Q: What does ωB97X-D3(BJ) give for the TS of the protolysis SiH<sub>2</sub>Cl<sub>2</sub>(g) + CH<sub>3</sub>SH(g) → SiH<sub>2</sub>ClSCH<sub>3</sub>(g) + HCl(g) (along the singlet reaction coordinate)?
A: The forming H–Cl bond length is 1.78 Å and the Mayer's bond order for the nascent hydrogen-chlorine bond is 0.28.

Q: What does r2SCAN+rVV10 with HSE06 band edges give for an Er dopant on a Ge site in cristobalite-like germanium diselenide [I$\bar{4}$2d, no. 122] (chemical potentials referenced to the elemental phases) (remark: not converged with the cell's size; the guest's 4f shell is frozen; not checked against measurements)?
A: The formation energy for E<sub>F</sub> in the middle of the band gap is -2.80 eV and the most stable charge state with the Fermi level at midgap is -1 e.

Q: What does HSE06 hybrid DFT give for yttrium-site aluminum (Al<sub>Y</sub>) in C-type Y<sub>2</sub>O<sub>3</sub> (charge +2, spin 1, on the Y site with 6 O at a mean 2.28 Å, about C2 symmetry, nucleus: Y with 6 O at 2.21 to 2.37 Å, 2.32 Å from the atom with the most spin, mean of 2 alike) (remark: the isotropic part lacks core polarization)?
A: The ⁸⁹Y hyperfine A-tensor eigenvalue of smallest magnitude is 2.81 MHz, the ⁸⁹Y hyperfine A-tensor eigenvalue of second-largest magnitude is 2.95 MHz and the yttrium-89 principal hyperfine coupling of greatest magnitude is 3.05 MHz.

Q: What does one-shot HSE06 on r2SCAN+rVV10 orbitals and geometries give for a free-standing (111) slab of nonpolar orthorhombic (Pbcn) Hf<sub>0.5</sub>Zr<sub>0.5</sub>O<sub>2</sub> with 5 cation layers (bare slab biaxially strained by -1.5%, Hf and Zr on alternating cation planes, indices based on a 4.9 × 5.7 × 5.2 Å unit cell) (remark: not checked against measurements; it may have no barrier to the lower form; only metastable)?
A: The surface energy per unit area (mean of both faces, relative to the equally strained crystal) is 1.44 J m⁻² and the E − E<sub>bulk</sub>(monoclinic P21/c, unstrained) is 524.1 meV per cation.